Calculated properties

gallium zinc oxide (amorphous, 1 Ga per 2 Zn), Zn atom (bonded to 4 O at 1.86 to 2.05 Å), defect-free, quenched sample 5; HSE06 on r²SCAN geometries (remark: such values missed their lab check; a learned potential made the glass; the sign means little, as η is near 1); quadrupole coupling C_Q of ⁶⁷Zn: 21.3 MHz
the reaction HCOOH* → HCOO* + H* on Ru(0001) precovered with 3.1 Me-amd per nm², 1.59 nm² cell, Me-amd: N,N'-dimethylacetamidinate; harmonic transition-state theory on optB88-vdW//rev-vdW-DF2 (remark: the same calculation in rev-vdW-DF2 missed its lab check on clean surfaces' barriers; any barrier to entering the layer is left out); log10 of the reaction probability per collision from the gas (300 °C, if the layer doesn't block it): -0.1
monoclinic HfO2, Nb_Hf-Sr_Hf complex, charge -2, spin 1/2, about C1 symmetry, nucleus: O with 1 Hf at 1.98 Å, 1 Nb at 1.99 Å and 1 Sr at 2.43 Å, 1.99 Å from the atom with the most spin; HSE06 (remark: the sign means little, as η is near 1); quadrupole coupling eQVzz/h of ¹⁷O: 2.07 MHz; field-gradient asymmetry η: 0.97
cubic SrTiO3 [Pm-3m, #221], point defect Ag_Sr; r²SCAN with HSE06 band edges (remark: a further charge may be stable; this method missed its lab check); highest stable charge: 3 e; lowest stable charge: -1 e